First-principles data

r2SCAN+rVV10 predicts that SbPS4 [P-1] has a density of 3.24 g/cm3 and a cohesion energy of 3.38 eV/atom. DFT (r2SCAN) predicts that Ba₂FeCo₃As₄ [Cm, #8] has a density of 6.53 g/cm3, a formation energy with respect to competing phases of 28 meV per atom, a cohesion energy of 4.08 eV/atom and a D(EF) of 0.48 per eV per atom. DFT (r2SCAN) predicts that HfPtGe [Pnma, #62] has a density of 14.71 g/cm3, a formation energy with respect to competing phases of 108 meV per atom, a cohesion energy of 6.27 eV/atom and a D(EF) of 0.05 per eV per atom. DFT (r2SCAN) gives Cu₅O₄F [Cmmm, #65] a density of 5.65 g/cm3, a formation energy with respect to competing phases of 85 meV per atom, a cohesion energy of 3.98 eV/atom and a D(EF) of 0.10 per eV per atom. DFT (r2SCAN) gives La3Zr5Ta2 [Pmc21] a density of 7.58 g/cm3, a formation energy with respect to competing phases of 69 meV per atom, a cohesion energy of 5.55 eV/atom and a D(EF) of 1.18 per eV per atom. r2SCAN+rVV10 gives Zn₃NiTe₅ [Cm, #8] a density of 6.32 g/cm3, a formation energy with respect to competing phases of 60 meV per atom and a cohesion energy of 2.88 eV/atom. BEEF-vdW predicts that Cr₆CoGa₃ [P4/mmm, #123] has a density of 7.44 g/cm3, a formation energy with respect to competing phases of 69 meV per atom and a D(EF) of 0.37 per eV per atom. DFT (r2SCAN) predicts that Ca₂GaSnN₃ [P4/nmm, #129] has a density of 4.74 g/cm3, a formation energy with respect to competing phases of 237 meV per atom and a cohesion energy of 4.06 eV/atom. DFT (r2SCAN) gives TlCu₃ZnS₃ [Pmm2, #25] a density of 6.32 g/cm3, a formation energy with respect to competing phases of 89 meV per atom and a cohesion energy of 3.39 eV/atom. r2SCAN+rVV10 gives Sc₃InSe₆ [Pna2₁, #33] a density of 4.88 g/cm3, a formation energy with respect to competing phases of 77 meV per atom and a cohesion energy of 4.72 eV/atom. r2SCANh gives monoclinic MoO₂ [P2₁/c, #14] a density of 6.47 g/cm3 and a formation energy with respect to competing phases of -96 meV per atom. As measured, MoO2 (P21/c) has a density of 6470 kg/m³ (298 K). r2SCAN+rVV10 predicts that SrC₃ [C2/m, #12] has a density of 3.35 g/cm3, a formation energy with respect to competing phases of -6 meV per atom, a cohesion energy of 6.41 eV/atom and a D(EF) of 0.13 per eV per atom. DFT (r2SCAN) gives CuGaO3 [P21/m] a density of 5.28 g/cm3, a formation energy with respect to competing phases of 121 meV per atom and a cohesion energy of 4.29 eV/atom. hybrid DFT (HSE06) predicts that Sr₃La₃Al₃Ti₂ReO₁₈ [P1̄, #2] has a density of 6.44 g/cm3 and a formation energy with respect to competing phases of 16 meV per atom. r2SCAN+U gives RbCuPdF5 [Imma] a density of 4.69 g/cm3 and a formation energy with respect to competing phases of 15 meV per atom. r2SCAN+rVV10 gives Pt₃P₄ [Cc, #9] a density of 10.76 g/cm3, a formation energy with respect to competing phases of 50 meV per atom, a cohesion energy of 5.31 eV/atom and a D(EF) of 0.10 per eV per atom. DFT (r2SCAN) gives HfFe₂Pt₅ [P4/mmm, #123] a density of 17.51 g/cm3, a formation energy with respect to competing phases of 22 meV per atom, a cohesion energy of 6.24 eV/atom and a D(EF) of 0.36 per eV per atom. OFR2 predicts that FeSi2 [P4/mmm] has a density of 5.07 g/cm3 and a D(EF) of 0.36 per eV per atom. In experiments on it, the density is 4.74 g/cm³ (tetragonal, 298 K). DFT (r2SCAN) predicts that Hf₂TaC₂N [P3m1, #156] has a density of 13.54 g/cm3, a cohesion energy of 7.98 eV/atom and a D(EF) of 0.26 per eV per atom. r2SCAN+rVV10 predicts that ZnNi₃S₄ [P3m1, #156] has a density of 5.03 g/cm3, a formation energy with respect to competing phases of 98 meV per atom, a cohesion energy of 4.11 eV/atom and a D(EF) of 0.12 per eV per atom. DFT (r2SCAN) gives BaTeO₂(SO₄) [P1, #1] a density of 4.54 g/cm3, a formation energy with respect to competing phases of 98 meV per atom and a cohesion energy of 4.59 eV/atom. r2SCAN+rVV10 gives CoMnO₃(OH) [Pc, #7] a density of 5.47 g/cm3, a formation energy with respect to competing phases of 29 meV per atom and a cohesion energy of 4.77 eV/atom. DFT (r2SCAN) predicts that VWSn₂ [P3̄m1, #164] has a density of 8.17 g/cm3, a formation energy with respect to competing phases of 90 meV per atom, a cohesion energy of 4.77 eV/atom and a D(EF) of 0.43 per eV per atom. r2SCAN+U+rVV10 predicts that NiSb₃O₆ [P1̄, #2] has a density of 5.89 g/cm3 and a formation energy with respect to competing phases of 63 meV per atom.